{"formula": "Al2CaCu4Hf", "sg": "#187", "xc": "r²SCAN", "optical absorption per unit volume of a small spherical particle in water between 400 and 700 nm [μm²/μm³]": 17, "optical absorption per unit volume of a small spherical particle in water between 700 and 1350 nm [μm²/μm³]": 7.4}
{"formula": "CuGa6Ir5", "sg": "#10", "xc": "r²SCAN", "ΔHf [eV per atom]": -0.36}
{"formula": "MgRuSnZr", "sg": "#216", "xc": "r²SCAN", "cell volume per atom [Å³ per atom]": 17.8}
{"formula": "Fe2Pt5", "sg": "#15", "xc": "r²SCAN", "Fe magnetic moment [Bohr magnetons]": 3.44}
{"formula": "AsBeCsO4", "sg": "#33", "xc": "r²SCAN", "ΔHf [eV per atom]": -2.10}
{"formula": "Ca2Pt2Sr3", "sg": "#15", "xc": "r²SCAN", "Ca–Pt nearest-neighbor distance [Å]": 2.87, "Sr–Pt nearest-neighbor distance [Å]": 3.12}
{"formula": "Sr3FeRhO6", "sg": "R-3c", "xc": "r2SCAN+U", "electron mass m* in the basal (ab) plane [m_0]": 22, "electron effective mass me* along the c direction [m_0]": 19}
{"formula": "F6NiPbTl2", "sg": "#59", "xc": "r2SCAN+U", "cell volume per atom [Å³ per atom]": 17.2}
{"formula": "CaMnSe2", "sg": "#166", "xc": "r²SCAN", "shear modulus G [GPa]": 34.1, "Young's modulus E [GPa]": 86.1, "Poisson's ratio σ": 0.26, "D_calc [g/cm3]": 4.56, "incompressibility K [GPa]": 60.6, "universal elastic anisotropy (AU)": 0.02}
{"formula": "AlCrTe4", "sg": "P2/m", "xc": "r2SCAN+rVV10", "Al 3p partial density of states at the Fermi level per eV per Al atom": 0.090, "Cr 3d partial density of states at the Fermi level per eV per Cr atom": 0.36, "Te 5s partial density of states at the Fermi level per eV per Te atom": 0.011, "Te 5p partial density of states at the Fermi level per eV per Te atom": 0.81}
{"formula": "Y8GeSe3S3", "sg": "R-3m", "xc": "r²SCAN", "average volume of yttrium atoms by Bader partitioning [Å^3]": 18.7, "average volume of germanium atoms by Bader partitioning [Å^3]": 32.4, "average volume of selenium atoms by Bader partitioning [Å^3]": 32.1, "average volume of sulfur atoms by Bader partitioning [Å^3]": 27.8}
{"formula": "Cu2Pt2Ti", "sg": "#12", "xc": "r²SCAN", "shear modulus G [GPa]": 71.1, "Young's modulus E [GPa]": 191, "Poisson's ratio σ": 0.35, "D_calc [g/cm3]": 13.6, "incompressibility K [GPa]": 207, "universal elastic anisotropy (AU)": 1.1}
{"formula": "Br4NaPa", "sg": "#12", "xc": "r2SCAN+rVV10", "me* at 10° from c [m_0]": 5.8, "me* along b [m_0]": 9.8, "conduction-band effective mass 10° off the bc-plane normal [m_0]": 16}
{"formula": "MgIrZn", "sg": "Imma", "xc": "r²SCAN", "average Bader charge of Mg [e]": 1.61, "average Bader charge of Ir [e]": -1.70, "average Bader charge of Zn [e]": 0.09}
{"formula": "Y9Mg5Pt4", "sg": "P4/mmm", "xc": "r²SCAN", "imaginary dielectric function ε2 (interband only) at 3 eV": 9.6, "imaginary dielectric function ε2 (interband only) at 5 eV": 6.6}
{"formula": "LaZn2", "sg": "#189", "xc": "r²SCAN", "CIELAB lightness L*": 86, "colour parameter a*": 0.00, "colour coordinate b*": 2, "colour coordinate C* (CIELAB)": 2}